At the DFT-PBEsol level, TiCdO₂Se (P4/mmm) shows an average DOS within approximately ±0.2 eV of the Fermi level of 0.154 states/eV per atom.
At the LAK level, AgZr₂ (I4/mmm) (at a pressure of 4.5 GPa) shows an average DOS within approximately ±0.2 eV of the Fermi level of 0.554 states/eV per atom and a mean Fermi speed of 4.543 10⁵ m/s.
At the DFT-PBEsol level, L12 Ni₃Mn shows an average DOS within approximately ±0.2 eV of the Fermi level of 1.137 states/eV per atom, a spin polarization near the Fermi level of 14.07 % and a largest single-site spin moment (m_max) of 2.965 μB. When it is measured, the ordered moment is 3.2 μB (for Mn, ordered alloy).
At the DFT-r2SCAN level, a two-dimensional structure of CuI₂ shows an average DOS within approximately ±0.2 eV of the Fermi level of 0.816 states/eV per atom.
At the DFT-PBEsol level, ordered Sn₀.₅Ge₀.₅ (I4̄m2) (at a pressure of 2 GPa) shows an average DOS within approximately ±0.2 eV of the Fermi level of 0.413 states/eV per atom and a mean Fermi speed of 12.86 10⁵ m/s.
At the DFT-PBEsol level, Al₂Ni₂CoTi (Amm2) (at a pressure of 4 GPa) shows an average DOS within approximately ±0.2 eV of the Fermi level of 0.626 states/eV per atom.
At the DFT-PBEsol level, GeSiCSn (Pmm2) shows an average DOS within approximately ±0.2 eV of the Fermi level of 0.284 states/eV per atom and a mean Fermi speed of 8.200 10⁵ m/s.
According to DFT-r2SCAN, heazlewoodite (Ni₃S₂) has an average DOS within approximately ±0.2 eV of the Fermi level of 0.397 states/eV per atom.
According to DFT-PBEsol, AlZn (Cm) (biaxially strained by +1% in the (001) plane) has an average DOS within approximately ±0.2 eV of the Fermi level of 0.307 states/eV per atom.
At the DFT-PBE level, Ni₂YSi₂ (I4/mmm) shows an average DOS within approximately ±0.2 eV of the Fermi level of 0.613 states/eV per atom.
At the DFT-r2SCAN level, HfW2MoN4 (P-3m1) (+3% biaxial strain in the (10-10) plane, other dimensions held) shows an average DOS within approximately ±0.2 eV of the Fermi level of 0.365 states/eV per atom, a strain energy of 47.66 meV/atom and a mean in-plane stress (negative in compression) of 22.95 GPa.
At the DFT-r2SCAN level, Co2NiSi6 (P-3m1) (at 12 GPa) shows an average DOS within approximately ±0.2 eV of the Fermi level of 0.198 states/eV per atom.
At the DFT-r2SCAN level, WTiO4 (Cmmm) shows an average DOS within approximately ±0.2 eV of the Fermi level of 0.614 states/eV per atom.
At the PBEsol+SOC level, Ni2CuSn (F-43m) (at 3 GPa) shows an average DOS within approximately ±0.2 eV of the Fermi level of 0.547 states/eV per atom and a mean Fermi speed of 6.211 10⁵ m/s.
At the LAK level, NbTaCN (Pm) shows an average DOS within approximately ±0.2 eV of the Fermi level of 0.489 states/eV per atom.
At the PW91 level, hcp Ru (P63/mmc) (-0.8% biaxial strain in the (10-10) plane) shows an average DOS within approximately ±0.2 eV of the Fermi level of 0.813 states/eV per atom, a mean Fermi speed of 6.741 10⁵ m/s, a strain energy of 3.509 meV/atom and a mean in-plane stress (negative in compression) of -5.458 GPa.